First-principles data

According to transition-state theory on ωB97M-V//r2SCAN+rVV10, the reaction O-H* + SnCl4 → O-SnCl3* + HCl on SiO2 (amorphous, dried, strained exposed Si, 1.4 free OH/nm²) (surface cell area 1.45 nm², p = 10 Pa) (remark: r2SCAN+rVV10 missed its lab check on sticking probabilities; one patch of a glass that a learned potential made; the slab has a lower form; with estimated vibrations) has a log10 of net reaction events per site per second at 150 °C, disregarding competing reactions of -4.0, a log10 of net reaction events per site per second at 250 °C, disregarding competing reactions of -3.2, a log10 of net reaction events per site per second at 350 °C, disregarding competing reactions of -2.7 and a log10 of net reaction events per site per second at 450 °C, disregarding competing reactions of -2.2.